First-principles data

tetragonal tungsten trioxide (#129), uniaxial strain ε = +0.75% along [001]
functional: PW91
remark: without LO-TO splitting
highest phonon wavenumber at q = 0 (without LO–TO splitting): 1027 cm-1

monoclinic PdPt2CoSi4 (#6)
functional: SevenNet-0 (machine-learned potential)
remark: without LO-TO splitting
highest phonon wavenumber at q = 0 (without LO–TO splitting): 359 cm-1

orthorhombic SnGe2O6 (#21)
functional: GGA-PBEsol
remark: without LO-TO splitting
highest phonon wavenumber at q = 0 (without LO–TO splitting): 999 cm-1

tetragonal Ti2SiO2 (#119)
functional: PBE+D3(BJ)
remark: without LO-TO splitting
highest phonon wavenumber at q = 0 (without LO–TO splitting): 660 cm-1

monoclinic Al4Ni3 (#12)
functional: MEAM (force field)
remark: doubtful: it relaxed to a cell whose proportions differ from the given one's by over 8%; without LO-TO splitting
highest phonon wavenumber at q = 0 (without LO–TO splitting): 399 cm-1

GaCu2InO4 (P-3m1)
functional: r2SCAN+D3(BJ)
remark: without LO-TO splitting
highest phonon wavenumber at q = 0 (without LO–TO splitting): 749 cm-1

half-Heusler PtHfGe
functional: PET-MAD-S 1.6 (machine-learned potential)
remark: without LO-TO splitting
highest phonon wavenumber at q = 0 (without LO–TO splitting): 190 cm-1

TiPt4Al (F-43m)
functional: MACE-MPA-0 (machine-learned potential)
remark: without LO-TO splitting
highest phonon wavenumber at q = 0 (without LO–TO splitting): 278 cm-1

orthorhombic TaBiPb2O6 (#53)
functional: vdW-DF-C09
remark: without LO-TO splitting
highest phonon wavenumber at q = 0 (without LO–TO splitting): 744 cm-1

ZnAl (R-3m), +3% biaxial strain in the (0001) plane
functional: GGA-PBE
remark: without LO-TO splitting
highest phonon wavenumber at q = 0 (without LO–TO splitting): 274 cm-1

rhombohedral AgNiCo2 (#160)
functional: EAM (force field)
remark: without LO-TO splitting
highest phonon wavenumber at q = 0 (without LO–TO splitting): 287 cm-1

molybdenum diselenide, nanosheet
functional: PET-OMat-S (machine-learned potential)
remark: without LO-TO splitting
highest phonon wavenumber at q = 0 (without LO–TO splitting): 346 cm-1